{"formula": "hydroxylated monoclinic HfO2 (-111) facet with 2.3 terminal OH and 2.3 μ-OH groups per nm²", "case": "O atom (in C9H24HfN3O3; bonded to 2 O, and to Hf of the surface) of the adsorbed product of the step O-Hf(NEtMe)3* + O3 → O-Hf(NEtMe)2(NMeCHMe-OOOH)* (earlier: Hf(NEtMe)4 binds at O-H and loses NEtMe as HNEtMe), coverage 0.76 per nm²", "xc": "r2SCAN+rVV10", "remark": "the product may have lower forms", "shortest bond length O-O [Å]": 1.41, "longest bond length O-O [Å]": 1.48, "bond length O-Hf (to the surface) [Å]": 2.40, "height above the adsorbate-free surface's top heavy atom [Å]": 0.7}